Computed values

Q: What does r2SCAN on HSE06 geometries give for the Nb-Ga pair (Nb_Zr–Ga_Zr) in baddeleyite (zirconia) (charge -1, spin 1/2, about C1 symmetry, nucleus: Ga with 5 O at 1.93 to 2.09 Å, part of the defect, 3.15 Å from the atom with the most spin) (remark: the isotropic part lacks core polarization; in a test radical the isotropic part was over 25% off the all-electron value)?
A: The A_iso(⁶⁹Ga) is 147 MHz and the b(⁶⁹Ga) (axial hf term, A∥ = a + 2b) is 0.88 MHz.

Q: What does DD-r2SCAN give for Bi at the Ga position (Bi_Ga) in zinc blende gallium arsenide (total magnetization (μB): 0 for q = +2, 1 for q = +1) (remark: from an extrapolated curve; such barriers missed their lab check, and real ones can be far lower)?
A: The classical electron capture barrier at charge +2 from the configuration coordinate diagram is 1.51 eV.

Q: What does r2SCAN+rVV10 give for an N atom (bonded to 2 C and Al, and to Al of the surface; one of 3 alike) of intact adsorbed Al(NMe2)3 on bare α-Al2O3(0001) (coverage 0.73 per nm²) (remark: partly dissociated, with a bond stretched by over 18%)?
A: The d(N–C) is 1.48 Å, the d(N–Al) is 2.13 Å, the adsorbate–substrate bond distance d(N–Al) is 1.93 Å and the height relative to the topmost heavy atom of the surface before adsorption is 2.1 Å.

Task: estimate the r2SCAN result for an O atom (bonded to 2 In and 1 Ga; 2.78 Å from the defect) at an O vacancy holding one H (charge -1; as H on metal; the missing O was bonded to 2 In and 1 Ga; nearest metals In at 1.6 Å, Ga at 1.8 Å, In at 2.5 Å, Ga at 3.1 Å and Ga at 3.3 Å) in amorphous indium-gallium oxide (1:2 In:Ga) (remark: not checked against measurements; a learned potential made the glass; metals trap two of the electrons, and in HSE06 such forms are almost never as stable as charge +1; without the cell's charged background, about 0.2 eV higher per unit of positive charge; with the core hole its sign may differ).
Answer: initial-state contribution to the O 1s binding energy shift from the average over O atoms in the defect-free film -0.56 eV and change in the atom's initial-state O 1s binding energy on introducing the defect -0.43 eV

Q: What does r2SCAN ΔSCF on r2SCAN+rVV10 geometries give for an O atom (bonded to Mo, and to In of the surface; one of 2 alike) of intact adsorbed MoO2Cl2 on clean InP(110) surface (θ = 0.68 nm⁻²) (remark: not checked against measurements)?
A: The initial-state term of ΔEB(O 1s) relative to O attached to Mo in MoO2Cl2 gas is -0.21 eV.

Q: What does PBEsol on r2SCAN+rVV10 geometries give for a slab model of the orthorhombic Pca21 HfO2 (010) surface (free-standing, 6 cation layers) (c as the polar axis, uptake of 3 H2O per surface in a 26 Å² cell) (remark: the same calculation in r2SCAN+rVV10 missed its lab check; the bare film is only metastable)?
A: The ΔE per adsorbed H2O with respect to the clean film (negative when adsorption is favored) is -1.371 eV.

Task: estimate the r2SCAN+rVV10 result for the (10-11) surface of hexagonal (P-3m1) La2O3 (Δμ_H2O = -1.5 eV relative to a free H2O molecule at 0 K, lowest-energy termination found) (remark: not checked against measurements).
Answer: H2O coverage 5.5 H2O per nm²

Q: What does r2SCAN give for InGaZnO4 (R3m) with Pb on 6.25% of the In sites (7.7×10²⁰ cm⁻³) (crystal with Ga and Zn in separate layers, periodic array of neutral dopants, at the undoped r2SCAN lattice, no spin-orbit coupling) (remark: not checked against measurements; its carriers are neither clearly free nor bound; the conduction band edge is ill-defined)?
A: The doping-induced shift of the lowest sublevel of the split conduction band edge (majority spin) is -0.592 eV, the spectral weight of the lowest majority-spin level of the split conduction band minimum is 54 %, the doping-induced shift of the second-lowest sublevel of the split conduction band edge (majority spin) is 0.529 eV and the share of spectral weight in the second-lowest sublevel of the split CBM, majority spin is 45 %.

Q: What does G0W0@ωB97X-D3(BJ)//ωB97X-D3(BJ) give for gaseous TiBr2 (name: titanium dibromide) (remark: not checked against measurements)?
A: The ionisation energy of occupied level 1, counted from the highest, degenerate levels grouped is 8.6 eV, the ionisation energy of occupied level 2, counted from the highest, degenerate levels grouped is 9.8 eV, the ionisation energy of occupied level 3, counted from the highest, degenerate levels grouped is 10.9 eV, the ionisation energy of occupied level 4, counted from the highest, degenerate levels grouped is 11.2 eV, the ionisation energy of occupied level 5, counted from the highest, degenerate levels grouped is 11.3 eV and the ionisation energy of occupied level 6, counted from the highest, degenerate levels grouped is 12.5 eV.

Q: What does HSE06 give for an O atom (bonded to 1 Si at 1.80 Å and 2 Al at 1.84 to 1.95 Å; 1.8 Å from the defect's centre; 1.6 Å into the amorphous Al2O3 from the interface) at a Si dangling bond (backed by two Si and one O) (charge +1; 0.1 Å into the Si from the interface) in a stack of Al2O3 on (001)-oriented Si (remark: one small model of the interface)?
A: The q_O (IAO, ground state) is -0.83 e.

Q: What does B3LYP-D4/C-PCM with 12 explicit outer waters give for aqueous [Ta(C6H5O3)(OH)4] (octahedral, singlet, ligand bound by 1 carbonyl O and 1 phenolic O; ligand, in any protonation state: maltolate)?
A: The average bond distance between Ta and the ligand's phenolic O is 2.111 Å, the mean Ta–O bond length to the ligand's carbonyl group is 2.211 Å, the mean Ta–OH bond distance is 1.946 Å, the hydrogen-bond number NHB (donor: solute, acceptor: outer waters) is 3 and the count of accepted hydrogen bonds from outer-sphere water is 5.

Q: What does LAK on r2SCAN geometries give for an O atom (neighbours In at 2.08 Å (which has 4 O), In at 2.22 Å (6 O), In at 2.35 Å (6 O), In at 2.35 Å (6 O); 3.2 Å from the defect) at an O vacancy holding one H (charge 0; as H on metal; the missing O was bonded to 3 In; nearest metals In at 2.1 Å, In at 2.1 Å, In at 2.2 Å, In at 3.1 Å and Zn at 3.5 Å) in amorphous indium-zinc oxide (5:1 In:Zn) (remark: not checked against measurements; a learned potential made the glass; the structure isn't a minimum in HSE06; it may ionize in a larger cell; this form is never the stable one in HSE06)?
A: The ¹⁷O Fermi contact term is -43.9 MHz, the smallest-magnitude ¹⁷O A-tensor principal component is -32.3 MHz, the ¹⁷O hyperfine principal value (intermediate in magnitude) is -33.0 MHz and the ¹⁷O HFC tensor principal value of greatest magnitude is -66.5 MHz.

Task: estimate the HSE06 result for Be at the Ga position (Be_Ga) in monoclinic gallium oxide (Ga sublattice position coordinated by 4 O atoms, mean separation 1.84 Å, total spin magnetization 1 μB (charge state 0), 0 μB (charge state -1)) (remark: the host also self-traps holes; such energies were too low in their lab check).
Answer: classical (Franck-Condon) emission energy for radiative hole capture at charge -1 0.05 eV and vertical excitation energy from the VBM to the defect level, initial charge state 0 2.79 eV

Task: estimate the ωB97M-V//ωB97X-D3(BJ) result for the gas-phase ion-pair formation e⁻ + CrO2(NMe2)2 → CrO2(NMe2)⁻ + NMe2⁺ (rearranged) + e⁻ (remark: not checked against measurements; far from the other functionals; the double hybrid and the other functionals disagree).
Answer: thermochemical threshold at 0 K 5.70 eV

Q: What does PBE0-D3(BJ)/SMD//B3LYP-D4 give for Si(OSiH3)(CH3)2–OSiH3 + H3PO4·H3O⁺ (aqueous Si–O cleavage, low-k OSG cluster model) (associative route in 1 M pre-associated etchant with 3 extra explicit solvent waters) (remark: this method missed its lab check; the change with temperature is unreliable)?
A: The decadic logarithm of the Eyring–Polanyi rate per bond in s⁻¹ at 80 °C with the pre-formed etchant complex at 1 mol dm⁻³ is -1.4 and the decadic logarithm of the Eyring–Polanyi rate per bond in s⁻¹ at 160 °C with the pre-formed etchant complex at 1 mol dm⁻³ is -0.6.

Task: estimate the optB88-vdW//rev-vdW-DF2 result for HCOOH* dissociation to HCOO* + H* on N(CH3)2/Mo(110) with 4.5 N(CH3)2 species/nm² (surface cell area 1.12 nm²) (remark: the same calculation in rev-vdW-DF2 missed its lab check on clean surfaces' barriers; the layer rearranges into a higher form than its reference, and a lower one may exist; the barrier may be too high, as the path starts above the reactants' lowest state).
Answer: activation barrier relative to the adsorbed reactant 0.43 eV

Q: What does PBEsol (partly with r2SCAN force constants) + T-matrix and Boltzmann transport give for Li at the C position (Li_C) in 3C-silicon carbide (relaxation time approximation at 300 K, 1 × 10²⁰ defects per cm³ in the +1 charge state, 2 unpaired spins each, lithium displaced to an interstitial-like position next to its vacated site, excluding scattering by free carriers) (remark: the same calculation in r2SCAN missed its lab check on dopants that give free carriers; the defect's scattering is probably a little low; leaves out scattering by the defect's spin or reorientation; may not be converged in the phonon mesh; from a small supercell, whose images affect the defect strongly; rough, as an atom is too loosely held to be harmonic; sensitive to a small gap between the defect's levels)?
A: The frequency at which the cumulative κL reaches 50% of its total is 8.6 THz and the phonon mean free path at 50% cumulative thermal conductivity is 32 nm.

Task: estimate the r2SCAN-D4/SMD//B3LYP-D4 result for hydrolysis of the Si–O bond in the SiGe cluster model SiH2(GeH3)-OH by H2O in aqueous solution (+3 explicit H2O, pure H2O, associative) (remark: this method missed its lab check; the change with temperature is unreliable).
Answer: log10 of the Eyring rate constant per bond (s⁻¹) in pure water at 80 °C 0.0 and log10 of the Eyring rate constant per bond (s⁻¹) in pure water at 160 °C 0.8

Q: What does r2SCAN give for an extra Ag atom in borosilicate glass with four B to 15 Si (q = +1 e, averaged over the simulation cells) (remark: the glass is a bond-switching model)?
A: The Bader charge of silver (Ag) at the beginning of the diffusion hop is 0.78 e, the M_tot at the migration IS is 0.0 Bohr magnetons, the d_min(Ag–X), X = any atom, migration initial state is 2.45 Å and the strain energy of the glass in the initial state of migration is 0.38 eV.

Task: estimate the r2SCAN result for an O atom (bonded to 2 In and 2 Zn; 3.61 Å from the defect) at an O vacancy holding two H (charge +2; as one H on metal and a hydroxyl; the missing O was bonded to 2 In and 2 Zn; nearest metals In at 2.1 Å, Zn at 2.1 Å, Zn at 2.4 Å, In at 2.8 Å and Zn at 3.0 Å) in amorphous In-Zn oxide (In:Zn = 1:2) (remark: such values missed their lab check; a learned potential made the glass).
Answer: ¹⁷O C_Q -2.28 MHz and quadrupolar asymmetry parameter ηQ 0.72

Task: estimate the PBEsol on r2SCAN geometries result for an extra Ni atom in amorphous Y2Si2O7 (charge +1, mean over cells) (remark: not checked against measurements; a learned potential made the glass).
Answer: migration barrier over 10 Å from the lowest-energy site 1.36 eV

Task: estimate the LAK ΔSCF on r2SCAN geometries result for an N atom (bonded to 6 Ti at 2.02 to 2.15 Å; 3.0 Å from the defect's centre; 2.1 Å into the electrode from the electrode's outer plane) at C on N's site (in the electrode's outer plane) in a stack of monoclinic HfO2(010) between TiN(001) electrodes (remark: atoms' shifts narrowly missed their lab check; one small model of the interface; the stack has a lower, rebuilt form).
Answer: defect-induced shift in the N 1s binding energy of the same atom -0.07 eV

Q: What does RPBE//rev-vdW-DF2 give for the reaction Rh(C2H4)2Cp(g) + 5/2 N2H4(g) → Rh(s) + 2 C2H4(g) + 5 HCN(g) + 5 H2(g) (remark: this method missed its lab check, putting depositions too far uphill)?
A: The reaction energy (electronic) is 4.47 eV, the reaction free energy ΔG(T = 200 °C, pi = 1 bar for each gas) is -2.89 eV, the reaction free energy ΔG(T = 300 °C, pi = 1 bar for each gas) is -4.11 eV and the reaction free energy ΔG(T = 400 °C, pi = 1 bar for each gas) is -5.34 eV.

Task: estimate the PBEsol result for a kink in the [-111]-oriented step on the (211) surface of cubic W (tungsten) [Im-3m] (W atom with coordination number 11 (cutoff 3.28 Å) on the unreconstructed (15 7 10) vicinal surface, kink spacing 8.2 Å, terrace width 11.7 Å).
Answer: outward relaxation perpendicular to the vicinal surface relative to the bulk-terminated position -0.03 Å, mean bond strain with respect to the bulk crystal -1.0 % and occupied d-band center relative to the Fermi level -2.62 eV

Q: What does rev-vdW-DF2 give for bond cleavage in Mo(NH2)(PF3)2* yielding Mo(NH)(PF3)2* and H* on the Mo/N-terminated (001) facet of β-phase Mo2N (remark: this method missed its lab check)?
A: The activation barrier relative to the adsorbed reactant is 1.28 eV.

Q: What does transition-state theory on HSE06-D3(BJ)//r2SCAN+rVV10 with a ωB97M-V cluster correction give for the reaction Si-H* + VCl4 → Si-VCl3* + HCl (ligand exchange on a hydrogen-ended surface) on H-terminated Si(100)-(2×1) with one H per dimer atom (1.18 nm² surface cell) (remark: not checked against measurements)?
A: The log10 k_ads→TS (k in s⁻¹) at 300 °C is 0.8 and the log10 k_ads→TS (k in s⁻¹) at 400 °C is 2.5.

Task: estimate the r2SCAN result for a Ga dangling bond (backed by two As and one O) near the interface of Al2O3 on cation-terminated In0.5Ga0.5As(001) (0.5 Å into the In0.5Ga0.5As from interface 2, the lower cation-terminated (001) face of In0.5Ga0.5As against Al2O3, total charge -1, reaction: Ga-H → bare Ga + H in a nearby bond) (remark: one path at one site in one model; the bonds that change differ from those named; only H's modes are counted; not checked against measurements).
Answer: ZPE correction to the forward barrier (H) -0.080 eV, zero-point energy correction to the forward activation energy, with deuterium -0.056 eV, zero-point energy correction to the reverse barrier for hydrogen -0.086 eV, zero-point energy correction to the reverse barrier for deuterium -0.061 eV, ΔZPE of reaction for H 0.006 eV and difference in zero-point energy between products and reactants, with deuterium 0.004 eV

Task: estimate the HSE06 ΔSCF on r2SCAN+rVV10 geometries result for an N atom (in a molecule with no bond to the surface; bonded to 2 C and Hf; one of 3 alike) of intact adsorbed HfCp(NMe2)3 on α-cristobalite SiO2(101) slab terminated by 2.4 Me3SiO and 2.4 OH groups per nm² of surface (θ = 0.61 nm⁻²) (remark: its lab check passed, but had no case like this; one of several forms of this termination).
Answer: EB(N 1s) (adsorbate-free surface E_vac = 0, calibrated to one experimental line) 402.13 eV

Q: What does PW6B95-D3(BJ)//ωB97X-D3(BJ) give for the ligand-exchange pathway from RuH2(O)F2 + AlH3 to RuH3(O)F + AlH2F in the gas phase (remark: not checked against measurements; a species has a lower, rearranged form)?
A: The enthalpy of reaction at 298 K is -216.9 kJ/mol.

Q: What does HSE06 on r2SCAN geometries give for a Zn atom (bonded to 5 O; 3.19 Å from the defect) at interstitial H (charge -1; as a hydroxyl; nearest metals Zn at 2.5 Å, In at 2.8 Å, In at 3.0 Å, In at 3.1 Å and Zn at 3.2 Å) in amorphous multicomponent oxide with In, Ga and Zn cations in a mole ratio of 2:1:2 (remark: such values missed their lab check; a learned potential made the glass; metals trap two of the electrons, and in HSE06 such forms are almost never as stable as charge +1)?
A: The zinc-67 quadrupolar coupling C_Q is 22.0 MHz.

Task: estimate the r2SCAN+rVV10 result for a Si atom (in C3H9Si; bonded to 3 C, and to 3 Ta of the surface) of the adsorbed product of the step SiHMe3 → SiMe3* + H* on bare Ta(110) (coverage 0.81 per nm²) (remark: the product may have lower forms).
Answer: shortest Si-C bond distance 1.89 Å, maximum Si–C bond length 1.93 Å, shortest adsorbate–surface Si–Ta distance 2.75 Å, maximum bond length r_max(Si–Ta_surf) 2.78 Å and height relative to the topmost heavy atom of the surface before adsorption 2.3 Å

Task: estimate the ωB97M-V//ωB97X-D3(BJ) result for the formation of W(SiCl2CH3)(CH3)5 from W(CH3)6 and SiCl2 via gas-phase insertion (remark: this method missed its lab check on transition metals' reaction enthalpies).
Answer: enthalpy of reaction at 298 K -219.5 kJ/mol, ΔGr at 1 bar and 100 °C -152.2 kJ/mol, ΔGr at 1 bar and 200 °C -133.7 kJ/mol, ΔGr at 1 bar and 300 °C -115.3 kJ/mol and ΔGr at 1 bar and 400 °C -97.1 kJ/mol